First-principles data

S5SnSr4 in I4/m / TASK / median optical transition energy 6.104 eV
Cu4ScY5 in P4/mmm, V_Cu^0 (site 1 of 2), 40 atoms per supercell, pure elements as reference / DFT-PBEsol / defect formation enthalpy ΔHf 1.12 eV
MoW8 in I4/mmm / DFT-r2SCAN / unit-cell parameter a 9.496 Å / lattice parameter c 3.170 Å
In7AlPAs7 in Pmm2, neutral P-on-In antisite (site 4 of 7), 32-atom cell / DFT-PBEsol / calculated energy of the lowest unoccupied state relative to the highest occupied state 0.000 eV
hafnium trisulphide in P21/m, Pd_Hf, 1 of 8 replaced / DD-r2SCANH (remark: doubtful) / calculated widest band gap in the vicinity of the Fermi level 1.215 eV [lab value: undoped HfS3 (ZrSe3 type, P21/m): optical gap = 2.8 eV (optical absorption)]
AuPd3Te8 in C2/m, As_Au, 1 of 4 replaced / HISS / electronic density of states near the Fermi level (within about 0.4 eV) 0.324 states/eV per atom
LiNbO3-type lithium metatantalate, Sc_Ta, 1 of 14 replaced / DFT-HSE06 / unit-cell parameter a 5.138 Å / lattice parameter c 13.91 Å / average bond length at the dopant site (6 nearest neighbors) 2.070 Å / relative change in mean atomic volume 0.855 %
RbAuSeS2 in C2/c, (100) surface, 12.1 Å film / DFT-PBEsol / surface energy γ 0.18 J/m2
VMoNbS6, sheet / DFT (LDA) / vacuum work function 6.12 eV
Au2InSb (100) in Pmmn, 4.3 Å thick / DFT (LDA) / electronic density of states near the Fermi level (within about 0.2 eV) 0.754 states/eV per atom
Zr4TiN5 in I4/m / DFT-PBEsol / minimum optical phonon frequency ω_min at the Γ point (imaginary modes negative) 155.8 1/cm
F3Ir2O2 (001) in C2/c, 13.6 Å thick / DFT-r2SCAN / electronic density of states near the Fermi level (within about 0.2 eV) 0.460 states/eV per atom
UPd2S4 in C2/c / DFT-HSE06 (remark: doubtful) / calculated widest band gap in the vicinity of the Fermi level 1.548 eV
CuGa2Pd4Sc in P4/mmm, V_Cu^0, 32 atoms per supercell, pure elements as reference / DFT-PBEsol / defect formation enthalpy ΔHf 0.75 eV
Cd6S5Se in P2/m, Te_Se, 1 of 4 replaced / DFT-r2SCAN / unit-cell parameter a 6.756 Å / b-axis lattice constant 3.899 Å / lattice parameter c 9.548 Å / average bond length at the dopant site (6 nearest neighbors) 2.901 Å / relative change in mean atomic volume 1.114 %
F2Hg3S2 in I213, V_Hg^0, calculated in a cell of 28 atoms / HISS (remark: doubtful: the cell, or its vacuum, may be too small for this result) / calculated widest band gap in the vicinity of the Fermi level 3.627 eV / calculated energy of the lowest unoccupied state relative to the highest occupied state 3.627 eV